DFT results

At the HSE06 ΔSCF on r2SCAN+rVV10 geometries level, a surface Hf atom (bonded to 7 O; 1.9 Å below the surface's top heavy atom; one of 3 alike) of hydroxylated m-HfO2(-111) with terminal and bridging OH coverages of 2.3 and 2.3 nm⁻² (remark: its lab check passed, but had no case like this; less sure for a transition metal in a compound) shows an EB(Hf 4f7/2) − EB(substrate Hf 4f7/2) of -0.05 eV.